Simulation summary

At the r2SCAN+rVV10 level, C10H8Ag3ClN2O4S2 (C2/c) shows an occupation n_4d per Ag atom of 9.8, an occupied Ag 4d band centre relative to the VBM of -3.18 eV, an occupation n_2p per C atom of 2.6, an occupied C 2p band centre relative to the VBM of -5.71 eV, an occupation n_2p per O atom of 4.7 and an occupied O 2p band centre relative to the VBM of -4.55 eV.